Simulation summary

BaBi [P6₃/mmc]; r²SCAN+rVV10; V/N: 44.6 Å3/atom
AlGe₃V₁₂ [Pmmm]; r2SCAN; Ge 4p orbital occupancy per atom: 3.3; occupied Ge 4p band centre relative to E_F: -3.62 eV
Co₂Si₄Y [Pnma]; r2SCAN; color coordinate L*: 76; CIELAB a* (+ red, − green): -2; b*: 0.00; colour coordinate C* (CIELAB): 2
LaNi₅Sn [P6₃/mmc]; r2SCAN; average atomic basin volume of lanthanum from Bader analysis: 18.9 Å³; average atomic basin volume of nickel from Bader analysis: 13.0 Å³; average atomic basin volume of tin from Bader analysis: 19.2 Å³
As₃Rh₄Si [Pm]; r2SCAN; average atomic basin volume of rhodium from Bader analysis: 15.7 Å³; average atomic basin volume of silicon from Bader analysis: 11.8 Å³; average atomic basin volume of arsenic from Bader analysis: 15.5 Å³
Al₃IrZr₃ [Cmcm]; r2SCAN; Fermi-level DOS projected onto Zr 4d orbitals (per eV per Zr atom): 0.83; Fermi-level DOS projected onto Ir 5d orbitals (per eV per Ir atom): 0.49; Fermi-level DOS projected onto Al 3p orbitals (per eV per Al atom): 0.17
Ag₂PdSr₂ [C2/m]; r2SCAN; color coordinate L*: 78; CIELAB a* (+ red, − green): -3; b*: 7; colour coordinate C* (CIELAB): 8
Al₄GaZn [P2₁/m]; r2SCAN (remark: metallic, and in good metals electrons carry most of the heat); ratio of bulk to shear moduli (K/G): 2.99; speed of longitudinal sound waves: 5.40 km s⁻¹; transverse speed of sound: 2.60 km s⁻¹; mean sound speed: 2.92 km s⁻¹; Debye temp.: 346 K; κ_min: 0.93 W/(m·K)
LaMgFeAl2 [P4/mmm]; r2SCAN; first-neighbor distance r(Fe–Al): 2.33 angstrom; first-neighbor distance r(Mg–Fe): 2.41 angstrom; first-neighbor distance r(La–Mg): 3.29 angstrom
Pt2ZnIn [I4/mmm]; r2SCAN; average Bader charge of Pt: -0.77 e; average Bader charge of Zn: 0.61 e; average Bader charge of In: 0.93 e
K₂Li₂O₄Pd [C2/m]; r2SCAN; K 3p orbital occupancy per atom: 5.9; mean energy of the filled potassium 3p states measured from the valence band edge: -12.87 eV; Pd 4d orbital occupancy per atom: 8.0; mean energy of the filled palladium 4d states measured from the valence band edge: -3.53 eV; O 2p orbital occupancy per atom: 5.1; mean energy of the filled oxygen 2p states measured from the valence band edge: -2.00 eV
fluorite-type DyH₂; r2SCAN; C_abs/V of a small sphere in water (400–700 nm): 8.6 μm²/μm³; C_abs/V of a small sphere in water (700–1350 nm): 32 μm²/μm³
MnIr5 [Cmmm]; r2SCAN; bulk modulus: 307 GPa
Cl₆KTl₅ [C2/m]; r2SCAN; r2SCAN band gap without spin-orbit coupling: 3.04 eV
AgPd₆Pt [P4/mmm]; r2SCAN; magnitude of m_s(Pd) with SOC: 0.29 Bohr magnetons; magnitude of m_s(Pt) with SOC: 0.37 Bohr magnetons; total m_s (with SOC): 2.00 μB per formula unit
NiRh4In5 [P4/mmm]; r2SCAN; real permittivity ε′ at 633 nm: -0.81; ε″(633 nm): 15